Simulation summary

(100) face of Si0.5Ge0.5, 2×1 reconstructed and covered with one hydrogen per dimer atom, after gaining 0.8 HCl units per square nanometer, recoil ejection of SiH2 from the surface, kick along the outward normal to the group SiH2 as a whole, which has 2 Si-Si bonds to the surface and whose Si lies 1.84 Å below the highest atom, 1.22 nm² cell at 0 K, one trajectory after a recoil of 6.202 eV / r2SCAN molecular dynamics / magnetic moment within the SiH2's atomic spheres (at 8.61 fs) 0.00 μB / magnetic moment within the SiH2's atomic spheres (at 18.56 fs) 0.00 μB / magnetic moment within the SiH2's atomic spheres (at 29.89 fs) 0.00 μB / magnetic moment within the SiH2's atomic spheres (at 48.21 fs) 0.00 μB / magnetic moment within the SiH2's atomic spheres (at 79.01 fs) 0.02 μB / magnetic moment within the SiH2's atomic spheres (at 114.21 fs) 0.00 μB